Calculated properties

Compound & Case & Method & Remark & Thickness between its outer atomic planes [Å] & Electrostatic potential step (vacuum above minus below) [V] \\
\hline
CuInP$_2$S$_6$-type monolayer of AgSbP$_2$S$_6$ & relaxed from a polar initial structure & r2SCAN+rVV10 & not checked against measurements; it has no polar well & 3.41 & 0.000 \\